Computed values

gas-phase reaction Ru(EtCp)2 + Si(OH)(NH2)3 → Ru(OSi(NH2)3)(EtCp) + EtCpH, second reactant: a molecular model of a silanol on nitride; surface modeled: silicon nitride; EtCpH: 1-ethylcyclopentadiene / transition-state theory with Eckart tunneling on ωB97M-V//ωB97X-D3(BJ) (remark: not checked against measurements; another of the model's groups binds in the highest saddle, which may lie too low; part of the path wasn't followed, so the barrier may be higher) / common logarithm of the high-pressure limiting rate coefficient in cm³ molecule⁻¹ s⁻¹ at 100 °C -40.1 / common logarithm of the high-pressure limiting rate coefficient in cm³ molecule⁻¹ s⁻¹ at 200 °C -35.1 / common logarithm of the high-pressure limiting rate coefficient in cm³ molecule⁻¹ s⁻¹ at 300 °C -31.8 / common logarithm of the high-pressure limiting rate coefficient in cm³ molecule⁻¹ s⁻¹ at 400 °C -29.5
gas-phase reaction Si(CH3)3(N(CH3)2) + SiH(NH2)3 → SiH(CH3)3 + Si(NH2)3(N(CH3)2), second reactant: a molecular model of a hydride on nitride; surface modeled: silicon nitride / transition-state theory with Eckart tunneling on r2SCAN-D4//ωB97X-D3(BJ) (remark: not checked against measurements) / common logarithm of the high-pressure limiting rate coefficient in cm³ molecule⁻¹ s⁻¹ at 100 °C -31.1 / common logarithm of the high-pressure limiting rate coefficient in cm³ molecule⁻¹ s⁻¹ at 200 °C -28.1 / common logarithm of the high-pressure limiting rate coefficient in cm³ molecule⁻¹ s⁻¹ at 300 °C -26.2 / common logarithm of the high-pressure limiting rate coefficient in cm³ molecule⁻¹ s⁻¹ at 400 °C -24.8
gas-phase reaction Al(CH3CH(CH3)O)(CH3)2 + Si(CH3)(OSiH3)3 → Al(CH3)3 + Si(OSiH3)3(OCH(CH3)2), second reactant: a molecular model of a methyl; surface modeled: a low-k organosilicate / transition-state theory with Eckart tunneling on PBE0-D3(BJ)//ωB97X-D3(BJ) (remark: not checked against measurements; another of the model's groups binds in the highest saddle, which may lie too low) / common logarithm of the high-pressure limiting rate coefficient in cm³ molecule⁻¹ s⁻¹ at 100 °C -25.5 / common logarithm of the high-pressure limiting rate coefficient in cm³ molecule⁻¹ s⁻¹ at 200 °C -24.0 / common logarithm of the high-pressure limiting rate coefficient in cm³ molecule⁻¹ s⁻¹ at 300 °C -22.9 / common logarithm of the high-pressure limiting rate coefficient in cm³ molecule⁻¹ s⁻¹ at 400 °C -22.1
the gas-phase protolysis Ir(EtCp)(chd) + CH3OH → Ir(CH3O)(chd) + EtCpH, EtCpH: 1-ethylcyclopentadiene, chd: 1,3-cyclohexadiene / transition-state theory with Eckart tunneling on PW6B95-D3(BJ)//ωB97X-D3(BJ) (remark: the same calculation in ωB97M-V missed its lab check on rates; part of the path wasn't followed, so the barrier may be higher) / common logarithm of the high-pressure limiting rate coefficient in cm³ molecule⁻¹ s⁻¹ at 100 °C -35.9 / common logarithm of the high-pressure limiting rate coefficient in cm³ molecule⁻¹ s⁻¹ at 200 °C -31.4 / common logarithm of the high-pressure limiting rate coefficient in cm³ molecule⁻¹ s⁻¹ at 300 °C -28.5 / common logarithm of the high-pressure limiting rate coefficient in cm³ molecule⁻¹ s⁻¹ at 400 °C -26.4
gas-phase reaction between ZrCl4 and CH3 yielding ZrCl3 and CH3Cl by abstraction / transition-state theory with Eckart tunneling on PBE0-D3(BJ)//ωB97X-D3(BJ) (remark: not checked against measurements) / common logarithm of the high-pressure limiting rate coefficient in cm³ molecule⁻¹ s⁻¹ at 100 °C -25.7 / common logarithm of the high-pressure limiting rate coefficient in cm³ molecule⁻¹ s⁻¹ at 200 °C -22.1 / common logarithm of the high-pressure limiting rate coefficient in cm³ molecule⁻¹ s⁻¹ at 300 °C -20.0 / common logarithm of the high-pressure limiting rate coefficient in cm³ molecule⁻¹ s⁻¹ at 400 °C -18.6
protonolysis reaction TaF5(g) + CH3OH(g) → Ta(CH3O)F4(g) + HF(g) / transition-state theory with Eckart tunneling on ωB97M-V//ωB97X-D3(BJ) (remark: this method missed its lab check on rates; overstated, as the saddle lies below the reactants) / common logarithm of the high-pressure limiting rate coefficient in cm³ molecule⁻¹ s⁻¹ at 100 °C -12.8 / common logarithm of the high-pressure limiting rate coefficient in cm³ molecule⁻¹ s⁻¹ at 200 °C -13.0 / common logarithm of the high-pressure limiting rate coefficient in cm³ molecule⁻¹ s⁻¹ at 300 °C -13.1 / common logarithm of the high-pressure limiting rate coefficient in cm³ molecule⁻¹ s⁻¹ at 400 °C -13.2
the gas-phase oxygen transfer RhCl(CO) + N2O → RhOCl(CO) + N2 / transition-state theory with Eckart tunneling on CCSD(T)//ωB97X-D3(BJ) (remark: the same calculation in ωB97M-V missed its lab check on rates; its basis overbinds saddles with such heavy atoms, so the barrier is probably too low) / common logarithm of the high-pressure limiting rate coefficient in cm³ molecule⁻¹ s⁻¹ at 100 °C -25.0 / common logarithm of the high-pressure limiting rate coefficient in cm³ molecule⁻¹ s⁻¹ at 200 °C -22.3 / common logarithm of the high-pressure limiting rate coefficient in cm³ molecule⁻¹ s⁻¹ at 300 °C -20.6 / common logarithm of the high-pressure limiting rate coefficient in cm³ molecule⁻¹ s⁻¹ at 400 °C -19.3
the gas-phase protolysis Co(CH2CHCH2)(CO)3 + CH3OH → Co(CH3O)(CO)3 + CH3CHCH2 / transition-state theory with Eckart tunneling on ωB97M-V//ωB97X-D3(BJ) (remark: this method missed its lab check on rates; needs a change of spin, so may be far slower) / log10 k (k in cm³ molecule⁻¹ s⁻¹, 100 °C, triplet path, high-pressure limit) -26.0 / log10 k (k in cm³ molecule⁻¹ s⁻¹, 200 °C, triplet path, high-pressure limit) -23.1 / log10 k (k in cm³ molecule⁻¹ s⁻¹, 300 °C, triplet path, high-pressure limit) -21.2 / log10 k (k in cm³ molecule⁻¹ s⁻¹, 400 °C, triplet path, high-pressure limit) -19.8
the gas-phase abstraction Ni(tmeda)Cl2 + CH3 → Ni(tmeda)Cl + CH3Cl, tmeda: tetramethylethylenediamine / transition-state theory with Eckart tunneling on PW6B95-D3(BJ)//ωB97X-D3(BJ) (remark: not checked against measurements; spin-contaminated; a far lower saddle may exist) / common logarithm of the high-pressure limiting rate coefficient in cm³ molecule⁻¹ s⁻¹ at 100 °C -21.6 / common logarithm of the high-pressure limiting rate coefficient in cm³ molecule⁻¹ s⁻¹ at 200 °C -20.0 / common logarithm of the high-pressure limiting rate coefficient in cm³ molecule⁻¹ s⁻¹ at 300 °C -18.9 / common logarithm of the high-pressure limiting rate coefficient in cm³ molecule⁻¹ s⁻¹ at 400 °C -18.1
gas-phase abstraction Rh(acac)(cod) + OH → Rh(CH3C(O)CHC(CH2)O)(cod) + H2O, acac: acetylacetonate, cod: 1,5-cyclooctadiene / transition-state theory with Eckart tunneling on PBE0-D3(BJ)//ωB97X-D3(BJ) (remark: not checked against measurements; part of the path wasn't followed, so the barrier may be higher; overstated, as the saddle lies below the reactants) / common logarithm of the high-pressure limiting rate coefficient in cm³ molecule⁻¹ s⁻¹ at 100 °C -12.7 / common logarithm of the high-pressure limiting rate coefficient in cm³ molecule⁻¹ s⁻¹ at 200 °C -12.9 / common logarithm of the high-pressure limiting rate coefficient in cm³ molecule⁻¹ s⁻¹ at 300 °C -13.1 / common logarithm of the high-pressure limiting rate coefficient in cm³ molecule⁻¹ s⁻¹ at 400 °C -13.1
the gas-phase oxidative addition Mo(CO)5 + SiH2Cl2 → Mo(SiH2Cl)Cl(CO)5 / transition-state theory with Eckart tunneling on PBE0-D3(BJ)//ωB97X-D3(BJ) (remark: the same calculation in ωB97M-V missed its lab check on rates; may be far slower at low pressure) / common logarithm of the high-pressure limiting rate coefficient in cm³ molecule⁻¹ s⁻¹ at 100 °C -17.1 / common logarithm of the high-pressure limiting rate coefficient in cm³ molecule⁻¹ s⁻¹ at 200 °C -16.7 / common logarithm of the high-pressure limiting rate coefficient in cm³ molecule⁻¹ s⁻¹ at 300 °C -16.4 / common logarithm of the high-pressure limiting rate coefficient in cm³ molecule⁻¹ s⁻¹ at 400 °C -16.1
bimolecular oxidative-addition reaction between RhCl(PF3)2(g) and H2(g) producing RhH2Cl(PF3)2(g) / transition-state theory with Eckart tunneling on PW6B95-D3(BJ)//ωB97X-D3(BJ) (remark: the same calculation in ωB97M-V missed its lab check on rates; in ωB97M-V at 300 °C it's limited by collisions, so only an upper bound; overstated, as the saddle lies below the reactants; may be far slower at low pressure) / common logarithm of the high-pressure limiting rate coefficient in cm³ molecule⁻¹ s⁻¹ at 100 °C -9.3 / common logarithm of the high-pressure limiting rate coefficient in cm³ molecule⁻¹ s⁻¹ at 200 °C -9.9 / common logarithm of the high-pressure limiting rate coefficient in cm³ molecule⁻¹ s⁻¹ at 300 °C -10.2 / common logarithm of the high-pressure limiting rate coefficient in cm³ molecule⁻¹ s⁻¹ at 400 °C -10.5